Computed values

Within LDA, nickel silicide (Ni35Si) [P-6m2, #187] is found to have a density of states within about 0.4 eV of the Fermi level of 1.656 states/eV per atom, a spin polarisation near the Fermi level of -55.88 % and a largest spin moment on one atom of 0.636 μB.
Within MS1, the (101) surface plane of rhodium silicide (Rh3Si) [I4/mcm, #140] (slab thickness = 8.6 Å) is found to have a density of states within about 0.2 eV of the Fermi level of 0.803 states/eV per atom.
Within r2SCAN+D3(BJ)-ATM, the (100) surface plane of cesium thallium copper chloride (CsTlCu2Cl4) [I222, #23] (slab thickness = 11.1 Å) is found to have a computed smallest direct gap of 2.993 eV.
Mo2Nb2CN3 [P2/m, #10] was studied in PET-MAD-S 1.6 (machine-learned potential), where its volume equals 10.5 Å³/atom.